Simulation summary

ordered Cs0.5Rb0.5Br0.75I0.25 (Cmmm, orthorhombic)
functional: WC
remark: doubtful: it includes the strain energy of another functional's geometry
energy of mixing from Rb4Br3I and Cs4Br3I in the Cmmm structure: 5.020 meV/atom